Simulation summary

formula, symmetry, case, functional, remark, result
ZrInSb2, Amm2, "Y substituting for Zr, 1 in 6", MS-PBEl, -, average DOS within approximately ±0.4 eV of the Fermi level 0.388 states/eV per atom
Ti₄N₃ (titanium nitride), "Cmmm, orthorhombic", -, PBEsol, -, average DOS within approximately ±0.4 eV of the Fermi level 0.475 states/eV per atom
Ca-Cu-Zn-Al compound CaCuZnAl, "R3m, rhombohedral", "neutral Ca-on-Al antisite (Ca_Al), supercell size: 32 atoms", HSE06, -, average DOS within approximately ±0.4 eV of the Fermi level 0.343 states/eV per atom
Sb₂Ga₂STe₃Se₂, "Cm, monoclinic", -, rev-vdW-DF2, -, average DOS within approximately ±0.4 eV of the Fermi level 0.244 states/eV per atom
Y-Zn-In compound Y₂Zn₂In, "P4/mbm, tetragonal", "substitutional La on the Y site (La_Y), 1 of 12 replaced", r²SCAN+D3(BJ), -, average DOS within approximately ±0.4 eV of the Fermi level 0.681 states/eV per atom
La₂AgSi₂ (lanthanum silver silicide), "C2/m, monoclinic", -, WC, -, average DOS within approximately ±0.4 eV of the Fermi level 0.668 states/eV per atom
Cu₂C₃S₃, "P1̄, triclinic", -, HSE06, -, average DOS within approximately ±0.4 eV of the Fermi level 0.126 states/eV per atom; Hill shear modulus 22.56 GPa; polycrystalline Young's modulus (Hill) 59.17 GPa; Poisson's ratio (Hill) 0.311
Sn₃Si₅C₆Ge₂, "R3m, rhombohedral", "substitutional N on the C site (N_C) (site 3 of 6), x_N = 5.56%", optB88-vdW, "doubtful: the cells may differ in a second way, such as a distortion that only some of them made, so their differences needn't come from the stated change", average DOS within approximately ±0.4 eV of the Fermi level 0.151 states/eV per atom
Zr₂TaNbTe₈ (zirconium tantalum niobium telluride), "P3̄m1, trigonal", "neutral Nb-on-Zr antisite (Nb_Zr), supercell size: 36 atoms", HSE06+D3(BJ), -, average DOS within approximately ±0.4 eV of the Fermi level 0.430 states/eV per atom
Au-Cu-Mo compound Au₁₆Cu₁₅Mo, "I4/mmm, tetragonal", -, r²SCAN, -, average DOS within approximately ±0.4 eV of the Fermi level 0.372 states/eV per atom
La₂Cu₃AuAs₄ (lanthanum copper gold arsenide), "P4̄m2, tetragonal", -, PBEsol, doubtful, average DOS within approximately ±0.4 eV of the Fermi level 0.241 states/eV per atom
PdCo₃SiGe₃, "Cm, monoclinic", -, PBEsol, -, average DOS within approximately ±0.4 eV of the Fermi level 0.576 states/eV per atom
Ti6TaIn5, Cmmm, "Sn substituting for In (site 1 of 3), 6.67% Sn", r²SCAN, -, average DOS within approximately ±0.4 eV of the Fermi level 0.869 states/eV per atom
Mn2Fe2CoNi11, Pmmm, "Cu substituting for Fe, 1 in 4", PBEsol, -, average DOS within approximately ±0.4 eV of the Fermi level 1.046 states/eV per atom; spin polarization P close to the Fermi level -13.43 %; M_tot per cell 36.56 μB; maximum site-projected spin moment 3.039 μB
Sc-Hf-Zr compound ScHfZr₂, "Pnma, orthorhombic", -, PBEsol, -, average DOS within approximately ±0.4 eV of the Fermi level 1.019 states/eV per atom; Hill shear modulus 48.82 GPa; polycrystalline Young's modulus (Hill) 124.5 GPa; Poisson's ratio (Hill) 0.275; longitudinal sound velocity vl (polycrystalline) 4.564 km s⁻¹; aggregate shear-wave velocity VS 2.543 km s⁻¹
Ta-W compound Ta₃W, "P4/mmm, tetragonal", -, r²SCAN+SOC, -, average DOS within approximately ±0.4 eV of the Fermi level 1.074 states/eV per atom
ZrTa₂MoC₃ (zirconium tantalum molybdenum carbide), "Cm, monoclinic", -, HSE06, -, average DOS within approximately ±0.4 eV of the Fermi level 0.173 states/eV per atom
C15 UAl₂, -, "substitutional Lu on the U site (Lu_U), 1 of 8 replaced", LDA, -, average DOS within approximately ±0.4 eV of the Fermi level 1.788 states/eV per atom; spin polarization P close to the Fermi level 36.14 %; M_tot per cell 13.94 μB; maximum site-projected spin moment 1.712 μB
1T-SiTe₂, -, "substitutional Ni on the Si site (Ni_Si), 1 of 9 replaced", LDA, doubtful, average DOS within approximately ±0.4 eV of the Fermi level 0.400 states/eV per atom
Y-Rh-Zn compound YRhZn, "P31m, trigonal", "neutral Rh-on-Y antisite (Rh_Y), supercell size: 27 atoms", LDA, -, average DOS within approximately ±0.4 eV of the Fermi level 0.504 states/eV per atom
HfTiSb (hafnium titanium antimonide), "P4/nmm, tetragonal", "neutral missing Ti atom (v_Ti), supercell size: 24 atoms", r²SCAN, -, average DOS within approximately ±0.4 eV of the Fermi level 0.644 states/eV per atom
Ti-Al-Pb compound Ti₆AlPb, "P3̄m1, trigonal", -, r²SCAN, -, average DOS within approximately ±0.4 eV of the Fermi level 1.002 states/eV per atom
fluorite-type PtAl₂, -, "substitutional Sb on the Al site (Sb_Al), 1 of 16 replaced", HSE06, -, average DOS within approximately ±0.4 eV of the Fermi level 0.336 states/eV per atom
MAX-phase Mo₂GaC, -, -, BEEF-vdW, -, average DOS within approximately ±0.4 eV of the Fermi level 0.594 states/eV per atom
Hf-Co-Al compound HfCoAl₂, "P4/mmm, tetragonal", "substitutional Ti on the Hf site (Ti_Hf), 1 of 8 replaced", PBEsol+SOC, -, average DOS within approximately ±0.4 eV of the Fermi level 0.689 states/eV per atom; maximum site-projected spin moment 0.390 μB; maximum absolute local orbital moment 0.018 μB
Sc4InBiN2, P-6m2, "neutral Sc vacancy (site 1 of 2), 32-atom cell", r²SCAN+SOC, -, average DOS within approximately ±0.4 eV of the Fermi level 0.455 states/eV per atom
CuSbSnS4, Imma, -, HSE06, -, average DOS within approximately ±0.4 eV of the Fermi level 0.120 states/eV per atom
LaPd₅P (lanthanum palladium phosphide), "P4/mmm, tetragonal", "substitutional Ba on the La site (Ba_La), 1 of 4 replaced", r²SCAN, -, average DOS within approximately ±0.4 eV of the Fermi level 0.340 states/eV per atom
Ba-Pd-Ni-Ga compound BaPdNiGa, "R3m, rhombohedral", "substitutional In on the Pd site (In_Pd), 1 of 8 replaced", r²SCAN, -, average DOS within approximately ±0.4 eV of the Fermi level 0.550 states/eV per atom
Ta₆NbWC₈ (tantalum niobium tungsten carbide), "Immm, orthorhombic", "neutral Nb-on-Ta antisite (Nb_Ta) (site 2 of 3), supercell size: 32 atoms", r²SCAN, -, average DOS within approximately ±0.4 eV of the Fermi level 0.333 states/eV per atom
Ti4Ni2P3, Amm2, -, HISS, -, average DOS within approximately ±0.4 eV of the Fermi level 0.336 states/eV per atom
UCo4B, P6/mmm, "S substituting for B, 16.7% S", PBEsol, doubtful, average DOS within approximately ±0.4 eV of the Fermi level 1.259 states/eV per atom; spin polarization P close to the Fermi level -34.27 %; M_tot per cell 4.232 μB; maximum site-projected spin moment 1.121 μB